According to r²SCAN+rVV10, monoclinic NaLa₂TaO₆ (P2₁/c, monoclinic) has an E_f of -3.4 eV atom⁻¹. At the DFT (r2SCAN) level, hexagonal Hf₃Ti₂Os₃ (P6₃/mcm, hexagonal) shows an E_f of -0.5 eV atom⁻¹. According to DFT (r2SCAN), triclinic Hf₂NiIrH₂ (P1̄, triclinic) has an E_f of -0.6 eV atom⁻¹. According to hybrid DFT (HSE06), Rb2AgBiBr6 (Fm-3m) has an E_f of -1.2 eV atom⁻¹. According to DFT (r2SCAN), hexagonal LaRhAs (P6₃/mmc, hexagonal) has an E_f of -1.3 eV atom⁻¹. In the lab, LiI (Fm-3m) shows a formation enthalpy of -64.6 kcal/mol (NaCl type, 298 K). At the DFT (r2SCAN) level, rock-salt LiI shows an E_f of -1.4 eV atom⁻¹. According to DFT (r2SCAN), tetragonal BaPd₂Pb₂ (I4/mmm, tetragonal) has an E_f of -0.6 eV atom⁻¹. According to HSEsol, monoclinic NbS₄ (C2/m, monoclinic) has an E_f of -0.8 eV atom⁻¹. At the r²SCAN+rVV10 level, orthorhombic Li₂PaSe₃ (Immm, orthorhombic) shows an E_f of -1.5 eV atom⁻¹. At the DFT (r2SCAN) level, Ca2CrRuO6 (P21/c) shows an E_f of -2.4 eV atom⁻¹. At the DFT-PBE level, orthorhombic ZrWSi (Pnma, orthorhombic) shows an E_f of -0.7 eV atom⁻¹. As measured, SnSe (Pnma) has a formation enthalpy of -94.1 kJ/mol (298 K). At the r²SCAN+rVV10 level, NaCl-type SnSe shows an E_f of -0.4 eV atom⁻¹. According to r²SCAN+rVV10, triclinic (N₄H₄)(Cl₂)₂ (P1̄, triclinic) has an E_f of -0.1 eV atom⁻¹. At the r²SCAN+rVV10 level, orthorhombic K₂PtBi₂ (Cmcm, orthorhombic) shows an E_f of -0.4 eV atom⁻¹. At the DFT (r2SCAN) level, rhombohedral Zr₆O (R3̄, rhombohedral) shows an E_f of -0.9 eV atom⁻¹. At the DFT-PBE level, tetragonal CaHfAu₂Ge₂ (P4̄m2, tetragonal) shows an E_f of -0.5 eV atom⁻¹. According to DFT (r2SCAN), Na2PdP (P63/mmc) has an E_f of -0.4 eV atom⁻¹. At the r²SCAN+rVV10 level, tetragonal BaCdSi₄S₁₀ (I4̄, tetragonal) shows an E_f of -1.0 eV atom⁻¹. At the DFT-PBE level, hexagonal Ta₃B₈ (P6/mmm, hexagonal) shows an E_f of -0.5 eV atom⁻¹. At the DFT (r2SCAN) level, YPtZn2 (Pmma) shows an E_f of -0.7 eV atom⁻¹. According to r²SCAN0, cubic ordered NaBr₀.₂₅Cl₀.₇₅ (Pm3̄m, cubic) has an E_f of -2.1 eV atom⁻¹. At the DFT (r2SCAN) level, cubic ScCuGe (F4̄3m, cubic) (non-spin-polarized) shows an E_f of -0.6 eV atom⁻¹. At the DFT (r2SCAN) level, orthorhombic Sc₃MnC₄ (Immm, orthorhombic) shows an E_f of -0.6 eV atom⁻¹. At the DFT (r2SCAN) level, orthorhombic Gd₃Ru₂Ge₃ (Cmcm, orthorhombic) shows an E_f of -0.8 eV atom⁻¹.